Simulation summary

Formula  Space group  Case  Functional  Calculated largest energy gap near the Fermi level [eV]  Calculated electronic gap between occupied and empty levels [eV]
PbTiO3 (lead titanium oxide)  Cmm2, #35  under +1% of biaxial strain in the (110) plane  PBE  1.942  1.942